## rock-salt titanium(III) nitride, diffusion of the P_N-V_N complex, path: the lowest for long-range travel
DFT-r2SCAN results
remark: a rival form or path lies close; not checked against measurements
lowest principal component of the activation elastic dipole tensor, transition state minus the orientation average of the ground state (positive if the crystal expands): 5.2 eV
middle principal value of the elastic dipole difference between the transition state and the orientational average of the ground state, positive for expansion: 9.2 eV
largest principal value of the saddle-point elastic dipole tensor relative to the orientationally averaged ground-state dipole tensor (positive for lattice expansion): 22.2 eV

## cubic scandium sesquioxide, Na interstitial migration, path: the lowest for long-range travel, charge +1
DFT-r2SCAN results
remark: not checked against measurements
lowest principal component of the activation elastic dipole tensor, transition state minus the orientation average of the ground state (positive if the crystal expands): -2.0 eV
middle principal value of the elastic dipole difference between the transition state and the orientational average of the ground state, positive for expansion: 7.4 eV
largest principal value of the saddle-point elastic dipole tensor relative to the orientationally averaged ground-state dipole tensor (positive for lattice expansion): 12.4 eV

## hexagonal close-packed elemental ruthenium, diffusion of the Cr_Ru-V_Ru complex, path: the lowest for long-range travel
DFT-r2SCAN results
remark: a rival form or path lies close; the same calculation in PBEsol missed its lab check
lowest principal component of the activation elastic dipole tensor, transition state minus the orientation average of the ground state (positive if the crystal expands): 0.2 eV
middle principal value of the elastic dipole difference between the transition state and the orientational average of the ground state, positive for expansion: 0.9 eV
largest principal value of the saddle-point elastic dipole tensor relative to the orientationally averaged ground-state dipole tensor (positive for lattice expansion): 10.7 eV

## wurtzite zinc monoxide, Na interstitial migration, path: the lowest for long-range travel within one plane, charge +1
DFT-PBEsol results
remark: a rival form or path lies close; not checked against measurements
lowest principal component of the activation elastic dipole tensor, transition state minus the orientation average of the ground state (positive if the crystal expands): 1.5 eV
middle principal value of the elastic dipole difference between the transition state and the orientational average of the ground state, positive for expansion: 1.6 eV
largest principal value of the saddle-point elastic dipole tensor relative to the orientationally averaged ground-state dipole tensor (positive for lattice expansion): 10.7 eV

## β-trisilicon tetranitride, Ca interstitial migration, path: the lowest for long-range travel along one line, charge +2
DFT-r2SCAN results
remark: not checked against measurements
lowest principal component of the activation elastic dipole tensor, transition state minus the orientation average of the ground state (positive if the crystal expands): -0.3 eV
middle principal value of the elastic dipole difference between the transition state and the orientational average of the ground state, positive for expansion: 1.2 eV
largest principal value of the saddle-point elastic dipole tensor relative to the orientationally averaged ground-state dipole tensor (positive for lattice expansion): 1.2 eV

## monoclinic zirconium(IV) oxide, diffusion of the N_O-V_O complex, path: the lowest for long-range travel along one line, charge -1
DFT-HSE06 results
remark: a rival form or path lies close; not checked against measurements
lowest principal component of the activation elastic dipole tensor, transition state minus the orientation average of the ground state (positive if the crystal expands): -6.0 eV
middle principal value of the elastic dipole difference between the transition state and the orientational average of the ground state, positive for expansion: -1.4 eV
largest principal value of the saddle-point elastic dipole tensor relative to the orientationally averaged ground-state dipole tensor (positive for lattice expansion): 2.7 eV

## 3C-carborundum (#216), N interstitial migration, path: the lowest for long-range travel, charge 0
DFT-HSE06 results
remark: a rival form or path lies close; not checked against measurements
lowest principal component of the activation elastic dipole tensor, transition state minus the orientation average of the ground state (positive if the crystal expands): -20.7 eV
middle principal value of the elastic dipole difference between the transition state and the orientational average of the ground state, positive for expansion: -4.2 eV
largest principal value of the saddle-point elastic dipole tensor relative to the orientationally averaged ground-state dipole tensor (positive for lattice expansion): 10.9 eV

## body-centered cubic molybdenum, diffusion of the Mg_Mo-V_Mo complex, path: the lowest for long-range travel
DFT-PBEsol results
remark: a rival form or path lies close; this method missed its lab check
lowest principal component of the activation elastic dipole tensor, transition state minus the orientation average of the ground state (positive if the crystal expands): -4.2 eV
middle principal value of the elastic dipole difference between the transition state and the orientational average of the ground state, positive for expansion: 0.5 eV
largest principal value of the saddle-point elastic dipole tensor relative to the orientationally averaged ground-state dipole tensor (positive for lattice expansion): 3.1 eV